First-principles data

| Compound | Symmetry | Case | Method | Remark | Result | measured |
|---|---|---|---|---|---|---|
| Zr3N2 (11-26) | R-3c | - | r2SCAN+rVV10 | - | specific surface energy 2.5 J/m² | - |
| K4Hf5O12 | P-3m1 | - | HSE06 | - | aa component of the lattice thermal conductivity tensor at 300 K (phonon Boltzmann equation, DFT-HSE06) 5.04 W/(m·K); κL along b at 300 K (BTE, HSE06) 5.04 W/(m·K); c-axis lattice thermal conductivity at 300 K from the Boltzmann transport equation with HSE06 3.82 W/(m·K); κ-weighted median phonon MFP (HSE06, BTE, 300 K) 29.3 nm; mean lattice contribution to the thermal conductivity at 300 K with all elements monoisotopic (Boltzmann equation, HSE06) 4.65 W/(m·K); four-phonon scattering rate normalized to the total rate for heat-carrying phonons at 300 K (BTE at the HSE06 level) 8.4 % | - |
| tetragonal TlInSe2 | I4/mcm | - | r²SCAN | - | mass density 6.87 g/cm3; energy relative to competing phases -41 meV atom⁻¹; cohesive energy per atom 3.06 eV/atom | density 7.18 g/cm³ (tetragonal, single crystal, 293 K) |
| wurtzite AlN | P63mc | - | r2SCAN+rVV10 with the gap of HSE06, with independent particles | - | film extinction coefficient at 365 nm 0.00; Re(ñ) of the film at 365 nm 2.09 | - |
| body-centered cubic gold | - | - | r2SCAN, with independent particles | - | film extinction coefficient at 365 nm 1.81; Re(ñ) of the film at 365 nm 1.55 | - |
| NiFe2Ti3(PO4)6 | R3 | - | r2SCAN+U | the magnetic order is undecided | maximum on-site magnetic moment 3.56 μ_B; spontaneous magnetization 0.16 T; energy of the lowest non-ferromagnetic order relative to the ferromagnetic state -1 meV per magnetic atom | - |
| SnGe2O6 | C2/c | - | r²SCAN | - | shear modulus of elasticity 50 GPa; E 124 GPa | - |
| epsilon-niobium mononitride | - | - | r²SCAN | - | mass density 8.17 g/cm3; energy relative to competing phases 246 meV atom⁻¹; cohesive energy per atom 6.70 eV/atom; total DOS at the Fermi energy 0.65 per eV per atom | NbN (NaCl type, Fm-3m): cohesive energy 7.49 eV per atom; NbN (phase not stated): density 8.4 g/cm³ (298 K) |
| Ti2Mo3 | I4/mmm | spin-orbit: if heavy | r²SCAN | - | logarithmic moment ω_log of the Eliashberg spectral function at the r2SCAN level, after any spin-orbit correction 16.9 meV; defect-free London length λL calculated with r2SCAN, including the spin-orbit correction if any 46 nm; r2SCAN superconducting coherence length in the clean limit, including any spin-orbit correction 18 nm; r2SCAN Fermi-surface spread of the superconducting gap Δk, including any spin-orbit correction 38 %; electron–phonon coupling constant times mean square phonon energy (r2SCAN, including any spin–orbit correction) 452 meV² | - |
| SrLaMnNbO6 | Pc | - | r2SCAN, with HSE06's ε∞ | - | static dielectric constant ε0 33 | - |
| C15 ZrW2 | - | - | r²SCAN | - | mass density 13.72 g/cm3; energy relative to competing phases -135 meV atom⁻¹; cohesive energy per atom 7.34 eV/atom; total DOS at the Fermi energy 0.39 per eV per atom | density 14.31 g/cm³ (Cu2Mg type) |
| half-Heusler ScPtSb | F-43m | - | r2SCAN+rVV10 | - | bulk modulus 128 GPa | - |